Simulation summary

## TiZr₃Te₈ in C2/m, #12, neutral V_Te (site 3 of 4), supercell of 24 atoms
HSE06+D3(BJ) results
density of states within about 0.4 eV of the Fermi level: 0.226 states/eV per atom

## YTaAl in P4/nmm, neutral Y vacancy, 24-atom cell
BLYP results
density of states within about 0.4 eV of the Fermi level: 0.960 states/eV per atom

## 3R-CuLaO₂
r2SCAN results
onset of strong absorption (10 per μm): 3.049 eV
reflectance at 589 nm: 15.88 %
refractive index at 589 nm: 2.325
extinction coefficient at 589 nm: 0.000
refractive index at 193 nm: 1.953
extinction coefficient at 193 nm: 0.741

## Ni₂Nb₃(110) in I4/mmm, #139, film thickness 9.0 Å
r2SCAN results
mean distance to the nearest neighbour: 2.551 Å
distance between the film's outermost nuclei: 6.935 Å
shortest distance between two atoms: 2.446 Å

## Al₂ScLa in P4/mmm, #123, Zn_Al, 5% Zn substitution
HSE06 results
density of states within about 0.4 eV of the Fermi level: 0.430 states/eV per atom

## ditantalum silicide(100) in I4/mcm, #140, film thickness 12.3 Å
r2SCAN results
surface energy: 3.4 J/m²

## Zn₂HgCd₂Se₅(11-20) in R3m, #160, film thickness 8.3 Å
r2SCAN results
electron affinity: 4.3 eV

## Li₃BrI₂ in Imm2, #44
PBEsol results
mean electron effective mass: 0.36 electron masses